DFT results

Formula & Space group & Case & Functional & Result \\
\hline
AgZnInTe3 & Cm & - & r2SCAN+rVV10 & lattice thermal conductivity in its best direction at 300 K by the Boltzmann equation in r2SCAN 2.70 W/(m K) \\
wurtzite indium(III) phosphide & P63mc & - & r2SCAN+rVV10 & lattice thermal conductivity in its best direction at 300 K by the Boltzmann equation in r2SCAN 60.48 W/(m K) \\
NaSi2N3 & Cmc21 & - & r²SCAN & lattice thermal conductivity in its best direction at 300 K by the Boltzmann equation in r2SCAN 42.20 W/(m K); rise in the lattice thermal conductivity in r2SCAN at 300 K with one isotope of each element 0.56 % \\
CaCd2Se3 & Imm2 & - & r2SCAN+rVV10 & lattice thermal conductivity in its best direction at 300 K by the Boltzmann equation in r2SCAN 2.92 W/(m K) \\
ordered Mg0.8Cd0.2Se & P3m1 & - & r2SCAN+rVV10 & lattice thermal conductivity in its best direction at 300 K by the Boltzmann equation in r2SCAN 10.02 W/(m K) \\
trirutile magnesium bismuthate & - & - & r²SCAN & lattice thermal conductivity in its best direction at 300 K by the Boltzmann equation in r2SCAN 13.86 W/(m K) \\
YAuO2 & P63/mmc & - & r²SCAN & lattice thermal conductivity in its best direction at 300 K by the Boltzmann equation in r2SCAN 9.05 W/(m K) \\
Al2Si2O7 & C2/c & temperature: 300, grain: 1 & r2SCAN+rVV10 & lattice thermal conductivity in its best direction at 300 K by the Boltzmann equation in r2SCAN 23.16 W/(m K); mean lattice thermal conductivity with one isotope of each element at 300 K by the Boltzmann equation in r2SCAN 21.11 W/(m K); share of the heat-carrying phonons' scattering that is by four-phonon collisions at 300 K by the Boltzmann equation in r2SCAN 8.4 %; free path beyond which half of the heat is carried at 300 K by the Boltzmann equation in r2SCAN 137.1 nm; lattice thermal conductivity along a at 300 K by the Boltzmann equation in r2SCAN 20.77 W/(m K); lattice thermal conductivity along b at 300 K by the Boltzmann equation in r2SCAN 19.23 W/(m K) \\
antiperovskite Mg3SbN & - & - & r2SCAN+rVV10 & lattice thermal conductivity in its best direction at 300 K by the Boltzmann equation in r2SCAN 9.13 W/(m K) \\
calcium magnesium oxide & Pmmn & - & r²SCAN & lattice thermal conductivity in its best direction at 300 K by the Boltzmann equation in r2SCAN 7.73 W/(m K) \\
barium orthoarsenate & R-3m & - & r²SCAN & lattice thermal conductivity in its best direction at 300 K by the Boltzmann equation in r2SCAN 1.71 W/(m K) \\
Ga4GeSb2S & I-42m & - & r2SCAN+rVV10 & lattice thermal conductivity in its best direction at 300 K by the Boltzmann equation in r2SCAN 8.91 W/(m K) \\
Y2TeS2 & Immm & - & r²SCAN & lattice thermal conductivity in its best direction at 300 K by the Boltzmann equation in r2SCAN 6.08 W/(m K) \\
BeAl2SiN4 & Pc & temperature: 300 & r2SCAN+rVV10 & lattice thermal conductivity in its best direction at 300 K by the Boltzmann equation in r2SCAN 128.71 W/(m K); mean lattice thermal conductivity with one isotope of each element at 300 K by the Boltzmann equation in r2SCAN 121.06 W/(m K); share of the heat-carrying phonons' scattering that is by four-phonon collisions at 300 K by the Boltzmann equation in r2SCAN 1.5 %; free path beyond which half of the heat is carried at 300 K by the Boltzmann equation in r2SCAN 248.6 nm; lattice thermal conductivity along a at 300 K by the Boltzmann equation in r2SCAN 128.45 W/(m K); lattice thermal conductivity along b at 300 K by the Boltzmann equation in r2SCAN 105.95 W/(m K) \\
α-mercuric sulfide & - & - & r2SCAN+rVV10 & lattice thermal conductivity in its best direction at 300 K by the Boltzmann equation in r2SCAN 1.58 W/(m K) \\
ZrSnTe4 & Cmc21 & - & r2SCAN+rVV10 & lattice thermal conductivity in its best direction at 300 K by the Boltzmann equation in r2SCAN 5.95 W/(m K) \\
CsYHgSe3 & Cmcm & - & r²SCAN & lattice thermal conductivity in its best direction at 300 K by the Boltzmann equation in r2SCAN 1.29 W/(m K) \\
Cd3Zn2TeSe4 & Imm2 & - & r2SCAN+rVV10 & lattice thermal conductivity in its best direction at 300 K by the Boltzmann equation in r2SCAN 3.50 W/(m K) \\
hexagonal Y2O2S & P-3m1 & temperature: 300 & r²SCAN & lattice thermal conductivity in its best direction at 300 K by the Boltzmann equation in r2SCAN 17.51 W/(m K); mean lattice thermal conductivity with one isotope of each element at 300 K by the Boltzmann equation in r2SCAN 15.91 W/(m K); share of the heat-carrying phonons' scattering that is by four-phonon collisions at 300 K by the Boltzmann equation in r2SCAN 3.5 %; free path beyond which half of the heat is carried at 300 K by the Boltzmann equation in r2SCAN 57.0 nm; lattice thermal conductivity along a at 300 K by the Boltzmann equation in r2SCAN 17.51 W/(m K); lattice thermal conductivity along b at 300 K by the Boltzmann equation in r2SCAN 17.51 W/(m K) \\
barium germanate & P-1 & - & r²SCAN & lattice thermal conductivity in its best direction at 300 K by the Boltzmann equation in r2SCAN 1.72 W/(m K) \\
stannite CuZn2InS4 & I-42m & - & r²SCAN & lattice thermal conductivity in its best direction at 300 K by the Boltzmann equation in r2SCAN 13.61 W/(m K); rise in the lattice thermal conductivity in r2SCAN at 300 K with one isotope of each element 1.39 % \\
Hf2ZrN4 & Pnma & temperature: 300 & r²SCAN & lattice thermal conductivity in its best direction at 300 K by the Boltzmann equation in r2SCAN 11.24 W/(m K); mean lattice thermal conductivity with one isotope of each element at 300 K by the Boltzmann equation in r2SCAN 6.29 W/(m K); share of the heat-carrying phonons' scattering that is by four-phonon collisions at 300 K by the Boltzmann equation in r2SCAN 6.9 %; free path beyond which half of the heat is carried at 300 K by the Boltzmann equation in r2SCAN 14.2 nm; lattice thermal conductivity along a at 300 K by the Boltzmann equation in r2SCAN 3.34 W/(m K); lattice thermal conductivity along b at 300 K by the Boltzmann equation in r2SCAN 11.24 W/(m K) \\
Cd3Te2S & Cmc21 & temperature: 300 & r2SCAN+rVV10 & lattice thermal conductivity in its best direction at 300 K by the Boltzmann equation in r2SCAN 3.17 W/(m K); mean lattice thermal conductivity with one isotope of each element at 300 K by the Boltzmann equation in r2SCAN 2.99 W/(m K); share of the heat-carrying phonons' scattering that is by four-phonon collisions at 300 K by the Boltzmann equation in r2SCAN 27.6 %; free path beyond which half of the heat is carried at 300 K by the Boltzmann equation in r2SCAN 141.8 nm; lattice thermal conductivity along a at 300 K by the Boltzmann equation in r2SCAN 2.85 W/(m K); lattice thermal conductivity along b at 300 K by the Boltzmann equation in r2SCAN 2.87 W/(m K) \\
Ga2GeSe & I-42d & - & r2SCAN+rVV10 & lattice thermal conductivity in its best direction at 300 K by the Boltzmann equation in r2SCAN 10.75 W/(m K) \\